MS0 run on ZrOI2 [R3m], same cell size and shape as ThOI2 finished: theoretical electronic band gap = 1.56 eV
DFT-LDA run on Mg2Hg2Se3S [Pm] (remark: doubtful: it includes the strain energy of another functional's geometry) finished: heat of formation = -0.74 eV atom⁻¹
BLYP run on RuGe [Pnma] (remark: doubtful: it includes the strain energy of another functional's geometry) finished: heat of formation = 0.03 eV atom⁻¹
evGW@r2SCAN run on AuSbS2 [Pnma], at 3 GPa finished: theoretical lowest direct bandgap = 1.365 eV, median energy of optical transitions = 3.712 eV
DFT (PBEsol) run on A15 V3Sn [Pm-3n] finished: Poisson's ratio (Voigt–Reuss–Hill average) = 0.472
GLLB-SC run on MgBeZn4S6 [Cm] finished: reciprocal of the direction-averaged inverse hole effective mass = 0.625 m_0
PET-OMAD-S (machine-learned potential) run on Rb2WClI2Br3 [Fmm2], +0.5% uniaxial deformation along [100] finished: V/N = 33.0 Å³/atom
r2SCAN+D3(BJ) run on carbon diselenide [R-3c], at a pressure of 1 GPa finished: reciprocal of the direction-averaged inverse hole effective mass = 1.393 m_0, median energy of optical transitions = 3.583 eV
vdW-DF-C09 run on TiNb4C4 [I4/m], +1% uniaxial deformation along [110] finished: theoretical electronic band gap = 0.00 eV
DFT (PBEsol) run on CuV2O6 [P-1], -2.4% biaxial strain in the (001) plane, other dimensions held finished: magnetic moment per atom = 0.11 μB/atom
PET-OMat-S (machine-learned potential) run on PdNi3Ge2 [P3m1] finished: second-order elastic constant C44 = 32.56 GPa, Poisson's ratio (Voigt–Reuss–Hill average) = 0.408, aggregate compressional wave velocity VP = 4.551 km/s, aggregate shear-wave velocity VS = 1.796 km/s, Debye temperature from elastic constants = 258.0 K
BEEF-vdW run on CCl3F3Si [C2/m], at a pressure of 1 GPa finished: electron effective mass m* = 2.10 m_0
MACE-MPA-0 (machine-learned potential) run on HgCd2S2Se [P3m1] finished: heat of formation = -0.48 eV atom⁻¹
rVV10 run on C8H10INO [P-1] (remark: without LO-TO splitting) finished: highest phonon wavenumber at q = 0 (without LO–TO splitting) = 3136 1/cm
r2SCAN+rVV10 run on MnBi2O6 [P-31m] finished: magnetic moment per atom = 0.32 μB/atom
SCAN run on Sn5Si10C [P3m1] finished: electronic density of states near the Fermi level (within about 0.4 eV) = 0.145 states/eV per atom